crystal	case	functional	remark	formation energy (against BH3(g) and H2(g)) [eV]	change in adsorption energy from the clean surface (positive if weaker) [eV]
BH2 adsorbed on Ir(111) precovered with 7.8 Cl per nm²	1.03 nm² cell	r2SCAN+rVV10//rev-vdW-DF2	the same calculation in rev-vdW-DF2 missed its lab check on clean surfaces; the layer rearranges into a higher form than its reference, and a lower one may exist; an adsorbed state may be short-lived; the search may have missed a lower arrangement of the layer	-1.73	0.89